Computed values

V3WCN2 (Imm2) (-2.4% biaxial strain in the (010) plane) was studied in PET-OMAD-S (machine-learned potential), where its strain-induced change in total energy equals 25.40 meV/atom and its direction-averaged in-plane stress σip (positive for tension) equals -18.52 GPa.